Formula, Symmetry, System, Theory, Remark, Result
the reaction Ru(C6H6)(tmm)* → Ru(CH2C(CH)CH2)(C6H6)* + H* on Ru(0001) precovered with 7.5 CO per nm², -, "1.59 nm² cell, tmm: trimethylenemethane", optB88-vdW//rev-vdW-DF2, the same calculation in rev-vdW-DF2 missed its lab check on clean surfaces' barriers; any barrier to entering the layer is left out, energy of the transition state relative to the gas-phase reactant -1.27 eV
am-Al2O3 with 7.2 F per nm² of surface, -, "ligand transfer F* + SiBr4 → Br* + SiFBr3, which hands Br to a top Al atom (originally bonded to 2 O and 2 F), cell area 1.11 nm²", r²SCAN+rVV10, "one patch of a glass that a learned potential made; the surface is metastable, as it has a lower form", Br-Al distance at the transition state (a bond that the reaction forms) 2.59 Å; Si-F distance at the transition state (a bond that the reaction forms) 2.23 Å; Si-Br distance at the transition state (a bond that the reaction breaks) 2.31 Å; F-Al distance at the transition state (a bond that the reaction breaks) 1.74 Å; lower bound on the transition state's imaginary frequency 65 cm-1
clean TiN(100) surface, -, "one impact of a neutral 25 eV O atom, incident along the normal, aimed at a point 0.1 Å from the highest Ti atom, on a line that passes 0.10 Å from Ti 0.2 Å below the top and 0.10 Å from N 2.2 Å below the top, slab at 0 K, at the moment of the greatest force on the projectile", r²SCAN molecular dynamics, "the pseudopotentials make the closest collision's repulsion too high; one trajectory, not a mean", "force on the projectile 124.3 eV/Å; distance from the projectile to the nearest Ti atom 1.03 Å; depth of the projectile (below the host's highest atom, negative above it) -0.88 Å; kinetic energy of the projectile 2.78 eV"
elementary step SiH3N(CH3)2* → SiH2N(CH3)2* + H* on the Si-terminated (110) surface of Mo3Si at a preadsorbed Si coverage of 8.9 nm⁻², -, A = 1.35 nm², RPBE//rev-vdW-DF2, -, energy of the transition state relative to the gas-phase reactant 0.56 eV
Y-doped rocksalt AlN with 16.7% of the cation sites substituted, -, "relaxed lattice parameters and positions (zero stress), one Al40Y8N48 SQS, no configurational averaging", GGA-PBEsol, the same calculation in r2SCAN+rVV10 missed its lab check, energy relative to the wurtzite phase 313.7 meV per formula unit
4H-SiC, "P63mc, No. 186", "P_{C}–P_{Si} center, C_h–Si_k site pair, total magnetization 0 μ_B (q = +2) and 1 μ_B (q = +1)", DD-r²SCAN, "one charge is never the lowest (negative U); the pair isn't bound at some charges; such barriers missed their lab check, and real ones can be far lower", classical capture barrier from the configuration-coordinate curves (hole capture at charge +1) 1.05 eV
the product complex of the gas-phase ligand exchange SnH(CH3)3 + AlH3 → SnH2(CH3)2 + AlH2(CH3), -, singlet, PBE0-D3(BJ)//ωB97X-D3(BJ), not checked against measurements, enthalpy at 298 K relative to the separated reactants -65.4 kJ/mol
transition state of the gas-phase ligand exchange Ir(CH2CHCHCH2)Cp + Al(CH3)3 → Ir(CH2CHCHCH2)(CH3) + Al(CH3)2Cp, -, step 2 of 2 on the singlet surface, ωB97X-D3(BJ), -, Ir-C distance (bond that the reaction breaks) 2.30 Å; Ir-C Mayer bond order (bond that the reaction breaks) 0.49; Al-C distance (bond that the reaction breaks) 2.28 Å; Al-C Mayer bond order (bond that the reaction breaks) 0.53; Ir-C distance (bond that the reaction forms) 2.19 Å; Ir-C Mayer bond order (bond that the reaction forms) 0.55
"tetragonal SrTiO3(001) surface with TiO2 termination, bare to begin with, plus 7.4 adsorbed HF per nm²", -, cell area 1.21 nm², r²SCAN+rVV10, "a rebuilt layer, which a real surface needn't reach; from a provisional projection", mean ICOHP of the intact back bonds to O before the modification (surface Sr bonded to 1 F of the added atoms) -0.57 eV; mean ICOHP of the intact back bonds to O after the modification (surface Sr bonded to 1 F of the added atoms) -0.53 eV
m-HfO2, -, "F_{i}, direction-averaged, q = -1, n_def = 1e20 cm⁻³, carrier-phonon scattering not included", HSE06 (partly with r²SCAN force constants) + T-matrix and Boltzmann transport, the same calculation in r2SCAN missed its lab check on dopants that give free carriers; the defect's scattering is probably a little low; the host's anharmonic force constants fit less well than usual, reduction of the lattice thermal conductivity at 300 K 19 %; added thermal resistivity at 300 K 18 m K/kW
polar Pca2₁ phase of HfO2 with 6.25 cat.% Lu and compensating vacancies on 1.56% of O sites, -, "(111)-oriented film at 0% biaxial strain, single Hf30Lu2O63 special quasirandom structure", LDA, not checked against measurements, lattice constant a 5.184 Å; lattice constant b 4.987 Å; lattice constant c 5.028 Å
HfZrO4, "Pc, No. 7", "N_{O}–Y_{Hf} center, polar orthorhombic phase, Hf and Zr in alternate (001) planes, charge +3, spin 1/2, on the O site with 2 Hf and 1 Zr at a mean 2.11 Å, about C1 symmetry, nucleus: Hf with 7 O at 2.07 to 2.34 Å, 3.19 Å from the atom with the most spin", HSE, -, net spin on the atom (in its Voronoi cell) 0.008 electrons; net s spin on the atom (in its PAW sphere) 0.001 electrons; net p spin on the atom (in its PAW sphere) 0.001 electrons; net d spin on the atom (in its PAW sphere) 0.004 electrons
amorphous In2O3 (a-In2O3), -, "In atom (bonded to 6 O at 2.10 to 2.22 Å), quenched, defect-free, sample ID 7", r²SCAN with semicore states, "such values missed their lab check, which had only other elements; a learned potential made the glass", quadrupole coupling C_Q of ¹¹⁵In 145 MHz
BH adsorbed on the Ir(100) surface, -, -, RPBE//rev-vdW-DF2, the same calculation in rev-vdW-DF2 missed its lab check, formation energy (against BH3(g) and H2(g)) -2.34 eV
GaN, -, "Ca_{Ga}–Mn_{Ga} center, spin magnetic moments of 4 and 5 μB in charge states -1 and -2, respectively", HSE, the pair isn't bound at some charges; such values missed their lab check, emission width at 0 K (hole capture at charge -2) 0.44 eV
vapor-phase ligand metathesis of WH3(O)F with AlH3 giving WH4(O) and AlH2F, -, -, collision-limit rate theory on PW6B95-D3(BJ)//ωB97X-D3(BJ), "not checked against measurements; no saddle was found, and the real rate may be far lower; the pair may be trapped as a complex", "log10 of an upper bound on the rate constant in cm³ molecule⁻¹ s⁻¹ (100 °C, high-pressure limit) -10.0; log10 of an upper bound on the rate constant in cm³ molecule⁻¹ s⁻¹ (200 °C, high-pressure limit) -9.8; log10 of an upper bound on the rate constant in cm³ molecule⁻¹ s⁻¹ (300 °C, high-pressure limit) -9.6; log10 of an upper bound on the rate constant in cm³ molecule⁻¹ s⁻¹ (400 °C, high-pressure limit) -9.5"
"In_Cd-doped wurtzite CdSe (P63mc, 2.78% of Cd sites, 4.9×10²⁰ cm⁻³)", -, "periodic dopant array, charge state q = 0, cell fixed to the undoped r2SCAN+rVV10 lattice, no SOC", HSE06 on r²SCAN geometries, this method missed its lab check, Fermi level above the valence band edge 2.524 eV; rise of the absorption edge 1.124 eV; optical effective mass of the electrons 0.327 m_e; unscreened plasma energy 1.44 eV
gas-phase dissociative electron attachment e⁻ + GeHEt3 → GeHEt2⁻ + C2H5, -, -, CCSD(T)//ωB97X-D3(BJ), not checked against measurements, thermochemical threshold energy at 0 K 1.92 eV
CH3CH(CH2)CH3 adsorbed on Al-terminated θ-CuAl2(001) precovered with 2.7 (Cp) per nm², -, 1.83 nm² cell, rev-vdW-DF2, "this method missed its lab check on clean surfaces; the layer rearranges into a higher form than its reference, and a lower one may exist; the clean surface's cell may differ in width", change in adsorption energy from the clean surface (positive if weaker) 0.90 eV
"fluorinated wurtzite ZnO(0001), with 5.6 bridging F per nm²", -, "band of the symmetric Zn-F stretch of F bonded to three Zn (6 modes per cell), simulation cell of 1.1 nm²", r²SCAN+rVV10, "not checked against measurements; the slab has an unscreened polarization field; less sure, as it couples to atoms that were held", "infrared intensity (per cell, field normal to the surface) 98 km/mol"
T-phase CaI2 homobilayer with parallel AA stacking, -, "registry given bottom first, anions in caps", optB86b-vdW, not checked against measurements; sensitive to the choice of valence shells, interlayer spacing between the facing atomic planes 3.411 Å
"amorphous multicomponent oxide with In, Ga and Zn cations in a mole ratio of 5:1:6", -, "O atom (bonded to 4 Zn; 3.11 Å from the defect) at interstitial H (charge -1; as a hydroxyl; nearest metals Zn at 2.3 Å, Zn at 2.4 Å, Zn at 2.5 Å, In at 2.9 Å and Zn at 2.9 Å)", r²SCAN, "not checked against measurements; a learned potential made the glass; it may ionize in a larger cell; metals trap two of the electrons, and in HSE06 such forms are almost never as stable as charge +1; includes a lasting rearrangement of the glass; without the cell's charged background, about 0.2 eV higher per unit of positive charge; with the core hole its sign may differ", initial-state O 1s binding-energy shift (relative to its element's mean in the defect-free film) 0.20 eV; initial-state O 1s binding-energy shift (relative to the same atom without the defect) 0.10 eV
polar Pca2₁ phase of HfO2 with 6.25 cat.% In and compensating vacancies on 1.56% of O sites, -, "(111) film with εxx = εyy = 0% in the film plane, one Hf30In2O63 SQS supercell, homogeneous reversal, former spacer layers carrying the polarization afterwards and former polar layers acting as spacers", HSE06 on r²SCAN+rVV10 geometries, "not checked against measurements; may be too low, as this method's own top may lie elsewhere; another path to the same state is lower", switching barrier 59.2 meV per formula unit
InAs, -, "Cd_{In}, [defect] = 1×10²⁰ cm⁻³, q = -1, ignoring scattering from mobile carriers", PBEsol (partly with r²SCAN force constants) + T-matrix and Boltzmann transport, the same calculation in r2SCAN missed its lab check on dopants that give free carriers; the defect's scattering is probably a little low; the host's gap nearly or wholly closes in this functional, lattice thermal conductivity at 300 K (free paths limited by boundaries to 20 nm) 2.94 W/(m K); lattice thermal conductivity at 300 K (free paths limited by boundaries to 100 nm) 6.06 W/(m K); lattice thermal conductivity at 300 K (free paths limited by boundaries to 1000 nm) 11.8 W/(m K)
amorphous ternary oxide containing indium and gallium in a mole ratio of 1 to 1, -, "In atom (bonded to 5 O; 2.13 Å from the defect) at an O vacancy (charge +2; the missing O was bonded to 2 In and 1 Ga; nearest metals In at 2.1 Å, In at 2.7 Å, Ga at 3.0 Å, Ga at 3.0 Å and Ga at 3.2 Å)", r²SCAN, "such values missed their lab check, which had only other elements; a learned potential made the glass; includes a lasting rearrangement of the glass", quadrupole coupling C_Q of ¹¹⁵In 322 MHz; field-gradient asymmetry η 0.62
monoclinic ZrO2, P21/c, "Ba on Zr's site, charge -1, spin 1/2, about C1 symmetry, nucleus: O with 3 Zr at 2.06 to 2.14 Å, 2.7 Å from the atom with the most spin", HSE, this charge is never the stable one, principal ¹⁷O hyperfine value (smallest in size) -1.27 MHz; principal ¹⁷O hyperfine value (middle in size) -1.40 MHz; principal ¹⁷O hyperfine value (largest in size) -12.2 MHz; core-polarization part of the isotropic ¹⁷O hyperfine coupling 2.85 MHz
Pd2Si, "P-62m, No. 189", "Ni_{Pd}, lowest-energy inequivalent site, rich limits bounded by the elemental phases or spontaneous vacancy formation, competing compounds not considered", optB86b-vdW on r²SCAN geometries, not checked against measurements, "solution energy (Pd-rich, Ni from bulk Ni) 0.28 eV; solution energy (Si-rich, Ni from bulk Ni) -0.74 eV"
AlN, -, "Hf_{Al}–Zr_{Al} center, lowest-energy configuration for each charge state", HSE, not checked against measurements, "relaxation volume (charge +1, Fermi level at the valence band top) 17.7 Å³; relaxation volume (charge +1, Fermi level at the conduction band bottom) 24.7 Å³; slope of the formation energy with tensile biaxial strain in the (001) plane (charge +1, Fermi level at the valence band top) -302 meV/%; slope of the formation energy with tensile strain under uniaxial stress along [100] (charge +1, Fermi level at the valence band top, minimum over orientations) -123 meV/%; slope of the formation energy with tensile strain under uniaxial stress along [100] (charge +1, Fermi level at the valence band top, maximum over orientations) -84 meV/%"
diffusion of the Si self-interstitial along the coincidence interface of Si-terminated CoSi2(111) with N-terminated wurtzite AlN(000-1), -, "9:13 coincidence cell, rotation angle 13.9°, AlN strained by 0.7% and 0.7%", GGA-PBEsol, "the same calculation in r2SCAN missed its lab check; an idealized interface; the defect's lowest form includes an antisite, and might come apart", segregation energy from the same defect in bulk CoSi2 (negative if bound) -1.40 eV
amorphous InGaZnO4 (a-InGaZnO4), -, "O atom (bonded to 1 In and 3 Zn; 2.32 Å from the defect) at an O vacancy with one H 2.7 Å away (charge -1; as H on metal; the missing O was bonded to 1 In and 3 Zn; the metals nearest to the vacant site are In at 1.4 Å, Zn at 2.2 Å, Zn at 2.4 Å, Zn at 3.0 Å and In at 3.2 Å)", LAK on r²SCAN geometries, "such values missed their lab check; a learned potential made the glass; metals trap two of the electrons, and in HSE06 such forms are almost never as stable as charge +1; includes a lasting rearrangement of the glass", quadrupole coupling C_Q of ¹⁷O -2.38 MHz
"shorted FeCAP made of (001)-oriented Pca21 Hf0.5Zr0.5O2 and (100)-oriented, oxygen-terminated IrO2 electrodes", -, "8 cation planes thick, ordered alloy, rutile IrO2 strained to fit the film, abrupt single-domain model, polarization counted from cubic fluorite, with 1/2 N added for each outermost cation at its top interface, polarized toward the top interface", r²SCAN+rVV10, the same calculation in HSE06 missed its lab check, electron barrier (interface that the polarization points away from) 3.55 eV; electron barrier (interface that the polarization points toward) 2.73 eV; hole barrier (interface that the polarization points away from) 1.01 eV; hole barrier (interface that the polarization points toward) 1.83 eV
Ni2Si, Pnma, "Na migration by the vacancy mechanism, on Ni's site, paired with a vacancy of Ni, axes b < a < c, rich limits set by the pure elements or spontaneous vacancies, ignoring other compounds", r²SCAN, this method missed its lab check; diffusion in real samples may be far faster, activation energy of diffusion with equilibrium vacancies (Ni-rich) 2.38 eV; activation energy of diffusion with equilibrium vacancies (Si-rich) 1.59 eV